DFT results

Q: What does transition-state theory on r²SCAN+rVV10 (no better than guessing on published processes) give for the initial uptake of (cyclopentadienyl)tris(dimethylamido)hafnium after the inhibitor C6H6 (100 Pa; a layer with a one-molecule gap in each cell wherever it stays) on clean Ru(0001) vs. amorphous HfO2 with 6.7 OH/nm² (gas-phase precursor at a pressure of 10 Pa) (remark: this method missed its lab check on sticking probabilities; first steps on ideal surfaces, not a film's selectivity; one patch of a glass that a learned potential made; this approach missed its lab check on selectivity; uptake on Ru(0001) is rough)?
A: The log10 of the uptake rate on Ru(0001) over that on HfO2 (150 °C) is -0.1 and the log10 of the uptake rate on Ru(0001) over that on HfO2 (250 °C) is -1.6.